At the r²SCAN level, CaPd4CuGa2 (R-3m) shows a Ga 4p electron count per atom (filled states) of 2.3 and a mean energy of the filled gallium 4p states measured from the Fermi level of -3.37 eV.

At the r²SCAN level, tetragonal Al2AuPd9 (P4/mmm, tetragonal) shows a Pd 4d electron count per atom (filled states) of 9.3, a mean energy of the filled palladium 4d states measured from the Fermi level of -2.71 eV, an Au 5d electron count per atom (filled states) of 9.7, a mean energy of the filled gold 5d states measured from the Fermi level of -4.27 eV, an Al 3p electron count per atom (filled states) of 1.9 and a mean energy of the filled aluminum 3p states measured from the Fermi level of -3.96 eV.

According to r²SCAN, monoclinic Rb4Ge3B6O17 (Cc, monoclinic) has a Rb 4p electron count per atom (filled states) of 6.0, a barycentre of the filled part of the Rb 4p band referenced to the valence band edge E_v of -8.85 eV, a Ge 4s electron count per atom (filled states) of 0.6, a barycentre of the filled part of the Ge 4s band referenced to the valence band edge E_v of -7.88 eV, a Ge 4p electron count per atom (filled states) of 1.0 and a barycentre of the filled part of the Ge 4p band referenced to the valence band edge E_v of -4.60 eV.

At the r²SCAN level, tetragonal Ga2Ni3V (P4/mmm, tetragonal) shows a Ga 4p electron count per atom (filled states) of 2.5 and a mean energy of the filled gallium 4p states measured from the Fermi level of -4.74 eV.

According to r2SCAN+rVV10, monoclinic C17H14ClN3O4 (C2/c, monoclinic) has a C 2p electron count per atom (filled states) of 2.8, a barycentre of the filled part of the C 2p band referenced to the valence band edge E_v of -4.88 eV, a H 1s electron count per atom (filled states) of 0.7, a barycentre of the filled part of the H 1s band referenced to the valence band edge E_v of -6.00 eV, an O 2p electron count per atom (filled states) of 4.7 and a barycentre of the filled part of the O 2p band referenced to the valence band edge E_v of -3.23 eV.

At the r²SCAN level, rhombohedral Mg3PbCs4F12 (R-3m, rhombohedral) shows a F 2p electron count per atom (filled states) of 5.8 and a barycentre of the filled part of the F 2p band referenced to the valence band edge E_v of -2.19 eV.

At the r²SCAN level, cubic Fe4CrMo (F-43m, cubic) shows a Mo 4d electron count per atom (filled states) of 5.3, a mean energy of the filled molybdenum 4d states measured from the Fermi level of -2.62 eV, a Cr 3d electron count per atom (filled states) of 5.1, a mean energy of the filled chromium 3d states measured from the Fermi level of -1.57 eV, a Fe 3d electron count per atom (filled states) of 6.7 and a mean energy of the filled iron 3d states measured from the Fermi level of -2.58 eV.

According to r2SCAN+U, monoclinic IrCu3La6Sr2O16 (C2/m, monoclinic) has a La 5d electron count per atom (filled states) of 1.2, a barycentre of the filled part of the La 5d band referenced to the valence band edge E_v of -3.35 eV, a La 4f electron count per atom (filled states) of 0.2, a barycentre of the filled part of the La 4f band referenced to the valence band edge E_v of -2.49 eV, a Cu 3d electron count per atom (filled states) of 9.2 and a barycentre of the filled part of the Cu 3d band referenced to the valence band edge E_v of -4.13 eV.

According to r²SCAN, trigonal UIn2Ra3O9 (P-3m1, trigonal) has a U 5f electron count per atom (filled states) of 2.5, a barycentre of the filled part of the U 5f band referenced to the valence band edge E_v of -2.39 eV, an O 2p electron count per atom (filled states) of 4.9 and a barycentre of the filled part of the O 2p band referenced to the valence band edge E_v of -1.96 eV.

At the r²SCAN level, rhombohedral ZnPt2NiSc4 (R-3m, rhombohedral) shows a Zn 3d electron count per atom (filled states) of 9.9 and a mean energy of the filled zinc 3d states measured from the Fermi level of -7.57 eV.

At the r²SCAN level, orthorhombic Pd2V (Immm, orthorhombic) shows a V 3d electron count per atom (filled states) of 3.7, a mean energy of the filled vanadium 3d states measured from the Fermi level of -1.79 eV, a Pd 4d electron count per atom (filled states) of 9.3 and a mean energy of the filled palladium 4d states measured from the Fermi level of -3.37 eV.

At the r²SCAN level, hexagonal Ga3RhCo2Hf3 (P-62m, hexagonal) shows a Hf 5d electron count per atom (filled states) of 3.1, a mean energy of the filled hafnium 5d states measured from the Fermi level of -2.48 eV, a Co 3d electron count per atom (filled states) of 7.8, a mean energy of the filled cobalt 3d states measured from the Fermi level of -1.95 eV, a Rh 4d electron count per atom (filled states) of 8.3 and a mean energy of the filled rhodium 4d states measured from the Fermi level of -2.93 eV.

At the r2SCAN+rVV10 level, PtN2Se2 (C2/m) shows a Pt 5d electron count per atom (filled states) of 8.4, a barycentre of the filled part of the Pt 5d band referenced to the valence band edge E_v of -3.50 eV, a N 2p electron count per atom (filled states) of 3.0, a barycentre of the filled part of the N 2p band referenced to the valence band edge E_v of -6.25 eV, a Se 4p electron count per atom (filled states) of 4.3 and a barycentre of the filled part of the Se 4p band referenced to the valence band edge E_v of -2.72 eV.

According to r²SCAN, orthorhombic GaTaZr (Fmmm, orthorhombic) has a Zr 4d electron count per atom (filled states) of 3.1, a mean energy of the filled zirconium 4d states measured from the Fermi level of -1.55 eV, a Ta 5d electron count per atom (filled states) of 3.9, a mean energy of the filled tantalum 5d states measured from the Fermi level of -1.48 eV, a Ga 4s electron count per atom (filled states) of 1.0 and a mean energy of the filled gallium 4s states measured from the Fermi level of -6.80 eV.

At the r2SCAN+U level, rhombohedral Ba3VB3O9 (R-3, rhombohedral) shows an O 2p electron count per atom (filled states) of 5.1 and a barycentre of the filled part of the O 2p band referenced to the valence band edge E_v of -3.84 eV.

According to r2SCAN+U, tetragonal CuSmCaO3Cl (P4/nmm, tetragonal) has a Cl 3p electron count per atom (filled states) of 5.7 and a barycentre of the filled part of the Cl 3p band referenced to the valence band edge E_v of -3.03 eV.